Q: What does rev-vdW-DF2 give for HfSnS3Te (space group P3m1, #156)?
A: The average volume per atom is 25 Å^3/atom.

Task: estimate the r²SCAN result for Ta5CoRu5Pt (space group Imm2).
Answer: average volume per atom 15 Å^3/atom